When Ca-Si co-doped h-BN-like AlN (16.7% Ca, 16.7% Si of cation sites), constrained to be planar (cell and ions relaxed to zero stress, single Al₃₂Ca₈Si₈N₄₈ SQS cell) is calculated with LDA (remark: not checked against measurements), the energy difference from the wurtzite phase, E − E_wurtzite is 259.5 meV per formula unit.
We ran r²SCAN ΔSCF on r²SCAN+rVV10 geometries on a C atom (in C4H12NSi; bonded to 3 H and N; one of 2 alike) of the adsorbed product of the step O-H* + SiMe2(NMe2)2 → O-SiMe2(NMe2)* + HNMe2 on hydroxylated α-Al₂O₃(0001) slab carrying 15.3 bridging OH groups per square nanometer of surface (θ = 0.73 nm⁻²) (remark: its lab check passed, but had no case like this; the product may have lower forms) and found that its C 1s binding energy (referenced to the vacuum level of the adsorbate-free surface, calibrated to one measured line) is 290.16 eV.
We ran harmonic transition-state theory on rev-vdW-DF2 on the reaction ring-C6* → chain-C6* on Si-terminated tetragonal MoSi2(112) (chain-C6: a chain of bare carbon atoms, ring-C6: a ring of bare carbon atoms) (remark: this method missed its lab check on barriers; the surface itself rearranges) and found that its log10(k_−1/s⁻¹), reverse step, T = 300 °C is -13.3.
We ran r²SCAN+rVV10 on r²SCAN geometries on one extra Li atom in porous carbon-doped silicon oxide (SiCOH) with two methyl groups for each three Si (q = 0, cell-to-cell mean) (remark: not checked against measurements; the glass is a bond-switching model) and found that its barrier to diffuse 10 Å from its lowest-energy site is 0.43 eV.
We ran HSE06+rVV10 on r²SCAN+rVV10 geometries on one Cs atom on free-standing monolayer 1H-WS2 with two neighbouring empty S columns (remark: not checked against measurements) and found that its activation energy for penetration of the sheet from the site where it lands is 6.57 eV.
When CH₂N* -> HCN* + H* on PtSi(011) with Si termination, in the b < a < c setting is calculated with rev-vdW-DF2 (remark: not checked against measurements), the reaction energy with each species adsorbed separately is 0.12 eV.
We ran rev-vdW-DF2 on Mo(110) with adsorbed MoOI₂ (remark: some starts fell apart, so it may be short-lived) and found that its ΔE_ZPE upon adsorption is 0.02 eV, its net Bader charge of the adsorbate is -1.54 e, its ΔΦ upon adsorption (1 adsorbate per 1.12 nm²) is -0.60 eV and its top harmonic vibrational frequency of the adsorbed species is 409 cm^-1.
We ran B2GP-PLYP-D3(BJ)//ωB97X-D3(BJ) on the gas-phase dissociative ionization e⁻ + HfH(vinyl)3 → HfH(vinyl)2 + C2H3⁺ + 2 e⁻ (remark: not checked against measurements) and found that its thermochemical threshold E_th(0 K) is 12.41 eV.
When the complex formed by silicon-site titanium and the carbon vacancy in 4H-SiC (4H polytype, charge -1, spin 1/2, on the hexagonal site of C and the quasi-cubic site of Si, about Cs symmetry, nucleus: Si with 3 C at 1.89 to 1.92 Å, 2.75 Å from the atom with the most spin, mean of 2 alike) is calculated with HSE (remark: the isotropic part lacks core polarization), the eigenvalue of A(²⁹Si) closest to zero is -129 MHz, the intermediate-magnitude principal value of the ²⁹Si hyperfine tensor is -133 MHz and the ²⁹Si A-tensor eigenvalue of greatest magnitude is -189 MHz.
When the reaction [C4H7O]* + Ru(PhEt)(Et-chd) → [C4H7O]Ru(PhEt)* + Et-chd (Ru(PhEt)(Et-chd) = (1-ethyl-1,4-cyclohexadiene)(ethylbenzene)ruthenium) at a full inhibitor layer of butanal (bound by butanal → C4H7O* + ½ H2; 3.8 per nm²) on bare Ru(0001) (1.57 nm² cell, gas at 10 Pa) is calculated with transition-state theory on rev-vdW-DF2//r²SCAN+rVV10 (remark: not checked against measurements; from a constrained structure, not a true saddle; with estimated vibrations), the log10 of net reaction events per site per second at 150 °C, disregarding competing reactions is -18.7, the log10 of net reaction events per site per second at 250 °C, disregarding competing reactions is -15.2 and the log10 of net reaction events per site per second at 350 °C, disregarding competing reactions is -12.8.
When vacancy-compensated Er-doped Pca2₁ Hf₀.₅Zr₀.₅O₂, Er on 12.5% of cation sites and vacancies on 3.12% of O sites (cell relaxed to zero stress, single Hf₁₄Zr₁₄Er₄O₆₂ SQS, all units switched together through Pbcm, oxygen penetrating the cation planes) is calculated with GGA-PBEsol (remark: the same calculation in r2SCAN+rVV10 missed its lab check; real films switch at far lower fields), the intrinsic E_c from the steepest slope of the path (forward) is 23.0 MV/cm and the theoretical intrinsic coercivity from the steepest slope of the polarization-reversal path, backward is 29.0 MV/cm.
When the substitution of C₆H₆O₂ for H₂O in aqueous [TiO(H₂O)₅]²⁺ to form [Ti(C₆H₅O₂)(OH)(H₂O)₄]²⁺ (ligand, in any protonation state: catecholate) is calculated with r²SCAN-D4/SMD//B3LYP-D4 with no outer waters (remark: not checked against measurements, and ωB97M-V/SMD's mean absolute error on binding constants is 8.1 log units), the log_10 K (25 °C) is 0.6.